Calculated properties

alpha-Al2O3 (R-3c), C on Al's site next to interstitial H, charge +1, spin 1/2, about C1 symmetry, nucleus: O with 1 C at 1.38 Å and 3 Al at 1.97 to 2.17 Å, 1.38 Å from the atom with the most spin | DD-PBE0 on HSE06 geometries (remark: this charge is never the stable one) | isotropic ¹⁷O hyperfine constant A<sub>iso</sub> -16.1 MHz | anisotropic ¹⁷O hyperfine coupling constant b (A∥ = a + 2b) -14.4 MHz | ¹⁷O quadrupole coupling constant -9.16 MHz | Voronoi atomic spin population ρ 0.069 electrons
In-site Al with added H close to the a-Al<sub>2</sub>O<sub>3</sub>/a-In<sub>3</sub>GaZn<sub>2</sub>O<sub>8</sub> interface, 6.6 Å from interface 1 on the amorphous In<sub>3</sub>GaZn<sub>2</sub>O<sub>8</sub> side | HSE (remark: one site in one model; not checked against measurements) | binding energy with respect to atomic H (positive = exothermic binding) at E<sub>F</sub> = E<sub>V</sub> + E<sub>g</sub>/2 of amorphous In<sub>3</sub>GaZn<sub>2</sub>O<sub>8</sub> 4.42 eV | binding energy of H relative to a free H atom (positive if bound), Fermi level at the CBM of amorphous In<sub>3</sub>GaZn<sub>2</sub>O<sub>8</sub> 3.29 eV
oxygen vacancy near the Si<sub>4</sub>O<sub>5</sub>N<sub>2</sub>/Si(001) interface, 0.3 Å into the amorphous Si4O5N2 from interface 1, total charge 0, reaction: Si-Si + H2 → Si-H + H-Si | RPBE + transition-state theory with a kT/h prefactor (remark: one path at one site in one model; not checked against measurements) | log10 of the zero-point-energy-corrected forward reaction frequency in Hz (s⁻¹) at 125 °C -5.6 | log10 of the zero-point-energy-corrected forward reaction frequency in Hz (s⁻¹) at 400 °C 2.2 | log10 of the reverse-reaction rate per second with zero-point vibrational energy correction, 125 °C -12.0 | log10 of the reverse-reaction rate per second with zero-point vibrational energy correction, 400 °C -1.6
TiN(111) ending in a complete oxygen layer at the would-be nitrogen sites, with every third O atom bonded to H, bis(ethylcyclopentadienyl)ruthenium adsorbed on a full inhibitor layer of trimethoxy(propyl)silane (bound by Si(nPr)(OMe)3 + H* → SiC5H13O2* + CH4O; 1.8 per nm²), cell footprint 1.62 nm² | optB88-vdW//r2SCAN+rVV10 (remark: not checked against measurements) | molecular adsorption energy (negative if bound) -1.03 eV
amorphous MoO3 with 4.1 OH per nm² (a model of molybdenum's native oxide), H2O adsorbed on a full inhibitor layer of aniline (bound by aniline + OH* → C6H6N* + H2O; 2.7 per nm²), 1.46 nm² cell | optB88-vdW//r2SCAN+rVV10 (remark: r2SCAN+rVV10 missed its lab check on layers' densities and losses; one patch of a glass that a learned potential made) | molecular adsorption energy (negative if bound) -0.53 eV
Si at the Σ17 (530)[001] symmetrical tilt grain boundary in body-centred cubic Mo, Mo-site substitution at the loosest site, GB area per solute 0.87 nm² | r²SCAN (remark: this method missed its lab check) | segregation energy relative to a substitutional site in bulk Mo (negative = favorable segregation) -0.07 eV
amorphous WO<sub>3</sub> surface bearing 4.1 OH groups per square nanometer, a model of the native oxide on W metal, reaction [C2H3O2]* + MoO2Cl2 → Cl* + [C2H3O2]MoO2Cl at a full inhibitor layer of acetic acid (bound by AcOH + OH* → C2H3O2* + H2O; 3.4 per nm²), less one molecule per cell,, cell footprint 1.46 nm² | HSE06-D3(BJ)//r2SCAN+rVV10 (remark: not checked against measurements; one patch of a glass that a learned potential made) | adsorbed-product state energy with respect to the isolated reactants -0.70 eV | energy of the separated products relative to the separated reactants -0.05 eV
CH<sub>2</sub>CH* → C<sub>2</sub>H<sub>2</sub>* + H* on Hf/N-terminated HfN(100) | rev-vdW-DF2 (remark: not checked against measurements; the program warned about an electronic state) | reaction energy for separately adsorbed reactants and products 0.36 eV
gaseous BCpCl2, name: dichloro(cyclopentadienyl)borane | ωB97M-V//ωB97X-D3(BJ) | proportion of C 2p character in the extra electron's orbital in the optimised anion structure 75 % | proportion of B 2p character in the extra electron's orbital in the optimised anion structure 10 % | proportion of H 1s character in the extra electron's orbital in the optimised anion structure 5 % | excess-electron orbital weight outside the occupied free-atom shells (relaxed anion) 5 % | √⟨r²⟩ of the excess-electron orbital at the anion's equilibrium structure 2.0 Å
rearranged model of OH-containing a-SiO<sub>2</sub> with HF adsorbed at an areal density of 5.5 nm⁻², simulation cell with a 1.45 nm² cross-section parallel to the surface | r2SCAN+rVV10 (remark: a rebuilt layer, which a real surface needn't reach; one patch of a glass that a learned potential made) | mean Bader charge of added F bonded to 1 Si -0.86 e | mean F-Si bond distance for added F coordinated to 1 Si 1.598 Å
dissociative electron capture by gaseous TaClBr<sub>2</sub> to give TaBr<sub>2</sub> + Cl⁻ | B2GP-PLYP-D3(BJ)//ωB97X-D3(BJ) (remark: not checked against measurements; a ground state's spin is unsure) | 0 K thermochemical threshold energy 1.26 eV
one oxygen atom introduced into the amorphous WSi<sub>2</sub> structure, averaged over structural models | r²SCAN (remark: not checked against measurements; a learned potential made the glass) | zero-point correction to the activation energy of permeation (from triplet O2 gas) 0.01 eV
hydroxylated monoclinic HfO<sub>2</sub>(-111) with terminal OH, bridging OH and H<sub>2</sub>O densities of 2.3, 2.3 and 2.3 nm⁻² respectively, band of the torsion of OH bonded to Hf (3 modes per cell), cell covering 1.3 square nanometres | GGA-PBEsol (remark: not checked against measurements) | absolute IR intensity A per cell (E-field perpendicular to the surface) 0.4 km/mol
copper (Fm-3m), Pt_Cu at the unstable stacking fault along the 1/2[1-10] slip path on (110) | r²SCAN | Bader charge on Pt at the site closest to the fault plane -0.69 e | d<sub>min</sub>(Pt–X) at the site nearest the fault plane, X = any neighboring atom 2.423 Å | Bader charge on Pt in the bulk-like region far from the fault -0.74 e | shortest bond length of Pt in the bulk-like region away from the fault 2.573 Å | relaxation volume far from the fault 4.8 Å3
acid–base equilibrium [Ru(NH<sub>3</sub>)(H<sub>2</sub>O)<sub>5</sub>]²⁺ ⇌ H⁺ + [Ru(NH<sub>3</sub>)(OH)(H<sub>2</sub>O)<sub>4</sub>]⁺ in aqueous medium | ωB97M-V/SMD//B3LYP-D4 with no outer waters and a literature proton hydration energy (remark: this method missed its lab check; the method's mean absolute error on like measurements is 4.1 log units) | pKa (25 °C) 9.8 | standard Gibbs free energy change for the reaction at 25 °C 55.8 kJ mol⁻¹
rock salt magnesium monoxide, rhenium dopant on a magnesium site, best-case growth conditions for incorporation, μ_Re = 0 eV and μ_Mg = -3.48 eV with the elemental standard states as zero | r2SCAN with HSE06 band edges (remark: not checked against measurements) | formation energy in the +2 charge state with the Fermi level at the valence band maximum -4.16 eV | formation energy in the +1 charge state with the Fermi level at the valence band maximum -0.55 eV | formation energy in the 0 charge state with the Fermi level at the valence band maximum 4.04 eV | formation energy in the -1 charge state with the Fermi level at the valence band maximum 9.55 eV | defect formation energy at mid-gap 2.38 eV
isolated neutral La–Ta diatomic system, lowest state found, a positive value means Ta is the positive end of the dipole | scalar-relativistic r2SCAN | permanent dipole moment (PDM) at R = 0.4 Å 0.62 D | permanent dipole moment (PDM) at R = 0.45 Å -0.85 D | permanent dipole moment (PDM) at R = 0.5 Å -1.40 D | permanent dipole moment (PDM) at R = 0.6 Å -2.54 D | permanent dipole moment (PDM) at R = 0.7 Å -4.50 D | permanent dipole moment (PDM) at R = 0.8 Å -6.41 D
orthorhombic tungsten monophosphide, geometry optimized at the r²SCAN level, axis convention b < a < c | HSE | (ρ₀λ)_a, constant mean free path 14.2 ×10⁻¹⁶ Ω m² | ρ₀λ product along b (constant mean free path approximation) 17.2 ×10⁻¹⁶ Ω m² | (ρ₀λ)_c, constant mean free path 29.8 ×10⁻¹⁶ Ω m² | resistivity times electron mean free path (same λ for all states, from the directional mean of the conductivity) 18.5 ×10⁻¹⁶ Ω m²
rutile tin(IV) oxide, strontium dopant on a tin site | DD-RSH-CAM (remark: the host's gap may be too wide) | (2+/4+) charge transition level above the VBM 0.42 eV | (2+/4+) charge transition level below the CBM 3.72 eV | (+/2+) charge transition level above the VBM 1.54 eV | (+/2+) charge transition level below the CBM 2.61 eV | (-/+) charge transition level above the VBM 1.60 eV | (-/+) charge transition level below the CBM 2.54 eV
amorphous SiBCN with 8% H (modelled as Si28B24N54C8H10), reaction Si-N + H2O → Si-OH + H-N of one molecule with one Si-N bond, at one 1.86 Å bond picked for a low transition state, with the attacked Si bonded to 3 N and 1 C, and the leaving N to 3 Si at angles of 107° and 119° to the bond | r2SCAN+rVV10 (remark: barely checked against measurements; the glass is a bond-switching model; this glass's gap and easiest reactions may be those of defects; probably about 0.2 eV too low, to judge by coupled cluster on molecules) | TS energy (relative to the isolated molecule and bare glass) -0.65 eV | ΔE‡ relative to the molecule's lowest minimum beside the bond 0.23 eV
amorphous In-Ga-Zn oxide (In:Ga:Zn = 1:2:1), O atom (bonded to 2 In and 1 Ga; 2.89 Å from the defect) at an O vacancy holding one H (charge +1; as H on metal; the missing O was bonded to 1 In, 1 Ga and 1 Zn; nearest metals Ga at 1.7 Å, Zn at 1.9 Å, In at 2.9 Å, Zn at 3.5 Å and Ga at 3.5 Å) | r²SCAN (remark: such values missed their lab check; a learned potential made the glass; includes a lasting rearrangement of the glass) | NQCC C_Q for ¹⁷O 4.66 MHz | quadrupolar asymmetry 0.17
an isolated pair of neutral C and Rh atoms, lowest electronic state found, relative to the separate atoms | scalar-relativistic PBE0 (remark: not checked against measurements) | V(r = 0.15 Å) 8894.8 eV | V(r = 0.2 Å) 5249.2 eV | V(r = 0.25 Å) 3319.8 eV | V(r = 0.3 Å) 2174.7 eV | V(r = 0.35 Å) 1475.0 eV | V(r = 0.4 Å) 1035.8 eV
Ta-site Li in amorphous Ru<sub>50</sub>Ta<sub>50</sub>, avg. over sites | PBEsol on r2SCAN geometries (remark: not checked against measurements; a learned potential made the glass; only 2 sites gave a value) | E<sub>sub</sub> with μ_Li and μ_Ta set to the bulk elements 1.16 eV
zinc blende aluminium arsenide (F-43m), nitrogen dopant on an arsenic site, charge state q = 0 | HSE06 (partly with r2SCAN force constants) + T-matrix and Boltzmann transport (remark: the same calculation in r2SCAN missed its lab check) | phononic thermal conductivity at 300 K with 1 × 10¹⁷ defects per cubic centimeter 99.9 W/mK | κ<sub>L</sub> at 300 K with 1 × 10¹⁸ defects/cm³ 98.0 W/mK | κ<sub>L</sub> at 300 K with 1 × 10¹⁹ defects/cm³ 84.5 W/mK | lattice contribution to the thermal conductivity at 300 K with 1 × 10²⁰ defects per cm³ 47.8 W/mK | phonon heat conductivity for 1 × 10²¹ defects per cubic centimeter at 300 K 18.3 W/mK